First-principles data

Crystal & Symmetry & System & Functional & Remark & Formation enthalpy [eV] \\
\hline
HfZr2TiO8 & C222 & neutral O vacancy (next to 1 Ti and 2 Zr), 36-atom cell, from the pure elements & PBE & doubtful: it includes the strain energy of another functional's geometry & 5.73 \\
InSbTe$_{3}$ & R3m & neutral tellurium-on-indium antisite defect, 35-atom cell, μ$_{i}$ = μ$_{i}$(pure element) & PBE+D3(BJ) & - & 0.82 \\
InLiO & P4/mmm & neutral indium-on-lithium antisite defect, 24-atom cell, μ$_{i}$ = μ$_{i}$(pure element) & MACE-MPA-0 (machine-learned potential) & - & 1.44 \\
rock-salt HfN & Fm-3m & neutral Hf vacancy, 32-atom cell, N-rich & rev-vdW-DF2 & doubtful: it includes the strain energy of another functional's geometry & -1.78 \\
NbWSi$_{4}$ & C2/m & neutral silicon monovacancy (next to 2 Nb, 5 Si and 3 W), 36-atom cell, μ$_{i}$ = μ$_{i}$(pure element) & optB88-vdW & doubtful: it includes the strain energy of another functional's geometry & 2.42 \\
Cd$_{2}$ZnS$_{2}$Se & I-4m2 & neutral selenium monovacancy, 30-atom cell, μ$_{i}$ = μ$_{i}$(pure element) & r2SCAN & - & 2.75 \\
CuAlTe$_{2}$ & R3m & neutral lithium at an interstitial site, 28-atom cell, μ$_{i}$ = μ$_{i}$(pure element) & SevenNet-0 (machine-learned potential) & - & -0.93 \\
Li$_{5}$Cl$_{4}$Br & Immm & neutral lithium monovacancy (site 3 of 3), 30-atom cell, μ$_{i}$ = μ$_{i}$(pure element) & PBEsol & - & 4.40 \\
Li$_{4}$PbSe$_{2}$I$_{2}$ & P4/mmm & neutral lead-on-iodine antisite defect (4-fold site), 36-atom cell, μ$_{i}$ = μ$_{i}$(pure element) & LDA & - & 2.79 \\
gray As & R-3m & neutral hydrogen at an interstitial site, 32-atom cell, μ$_{i}$ = μ$_{i}$(pure element) & MACE-MPA-0+D3(BJ) (machine-learned potential) & doubtful: it relaxed to a cell whose proportions differ from the given one's by over 8% & 0.86 \\
HfTiC$_{2}$ & R-3m & neutral hafnium monovacancy, 28-atom cell, μ$_{i}$ = μ$_{i}$(pure element) & PBEsol & - & 9.23 \\
Ge5SiN8 & F-43m & neutral Ge vacancy (4-fold site), 28-atom cell, from the pure elements & revPBE+D3(BJ) & doubtful: it includes the strain energy of another functional's geometry & 8.94 \\
Hf2S3Se & P3m1 & neutral Se vacancy, 24-atom cell, from the pure elements & LDA & doubtful: it includes the strain energy of another functional's geometry & 1.49 \\
wolframite-type ScTaO$_{4}$ & P2/c & neutral oxygen monovacancy (next to 2 Sc and 1 Ta), 24-atom cell, μ$_{i}$ = μ$_{i}$(pure element) & r2SCAN & - & 7.12 \\
FeB-type TiSi & - & neutral silicon monovacancy, 32-atom host supercell, Ti-rich regime & PBEsol & doubtful: it includes the strain energy of another functional's geometry & 1.44 \\
LiMg$_{2}$Ga & Fm-3m & neutral lithium monovacancy, 32-atom cell, μ$_{i}$ = μ$_{i}$(pure element) & LDA & - & 0.08 \\
MgZnO$_{2}$ & R-3m & neutral zinc-on-magnesium antisite defect, 28-atom cell, μ$_{i}$ = μ$_{i}$(pure element) & PBEsol & - & 2.89 \\
In$_{3}$P$_{2}$Sb & I-4m2 & neutral antimony-on-phosphorus antisite defect, 30-atom cell, μ$_{i}$ = μ$_{i}$(pure element) & PET-OMAD-S+D3(BJ) (machine-learned potential) & - & 0.37 \\
W$_{2}$B & I4/mcm & neutral hydrogen at an interstitial site, 24-atom host supercell, W-rich regime & vdW-DF-cx & doubtful: it includes the strain energy of another functional's geometry & 0.71 \\
InGaAl2N4 & Pmm2 & neutral Ga vacancy, 32-atom cell, from the pure elements & MACE-MPA-0+D3(BJ) (machine-learned potential) & - & 7.52 \\
Sr2RuNbO6 & I4/m & neutral O vacancy (6-fold site), 30-atom cell, from the pure elements & PBEsol & - & 4.95 \\
Al$_{4}$Zr$_{2}$C$_{5}$ & R-3m & neutral carbon monovacancy (next to 5 Al), 33-atom cell, μ$_{i}$ = μ$_{i}$(pure element) & PET-MAD-S 1.6 (machine-learned potential) & - & 0.72 \\
CdSnO$_{3}$ & C2/m & neutral oxygen monovacancy (next to 1 Cd and 2 Sn), 30-atom cell, μ$_{i}$ = μ$_{i}$(pure element) & PBE & - & 3.30 \\
GaAlAs$_{2}$ & C222 & neutral copper at an interstitial site, 24-atom cell, μ$_{i}$ = μ$_{i}$(pure element) & r2SCAN+D3(BJ) & doubtful: it includes the strain energy of another functional's geometry & 1.93 \\
CuAu-ordered GaAlN$_{2}$ & P-4m2 & neutral nitrogen monovacancy, 32-atom cell, μ$_{i}$ = μ$_{i}$(pure element) & PET-OMat-S (machine-learned potential) & - & 3.47 \\
Mo$_{4}$SSe$_{7}$ & Pm & neutral native molybdenum interstitial, 24-atom cell, μ$_{i}$ = μ$_{i}$(pure element) & rev-vdW-DF2 & doubtful: it includes the strain energy of another functional's geometry & 2.87 \\
α-GeTe & R3m & neutral tellurium-on-germanium antisite defect, 32-atom host supercell, Te-rich regime & SevenNet-l3i5 (machine-learned potential) & - & 0.39 \\
Ga$_{3}$Al$_{3}$P$_{5}$As & P3m1 & neutral phosphorus monovacancy (site 3 of 5), 36-atom cell, μ$_{i}$ = μ$_{i}$(pure element) & WC & doubtful: it includes the strain energy of another functional's geometry & 3.88 \\
Ta2WMoS8 & Pmm2 & neutral Mo-on-Ta antisite (site 1 of 2), 24-atom cell, from the pure elements & PBE+D3(BJ) & - & 0.41 \\
LaAuGe & P6$_{3}$mc & neutral germanium monovacancy, 24-atom cell, μ$_{i}$ = μ$_{i}$(pure element) & PBE & - & 2.01 \\
Pd2Ni2GeSi3 & Pm & neutral Ge interstitial, 32-atom cell, from the pure elements & PBE & - & 2.72 \\
AlF$_{3}$ & Cmcm & neutral aluminum monovacancy (site 1 of 2), 24-atom host supercell, F-rich regime & PBEsol & - & 3.65 \\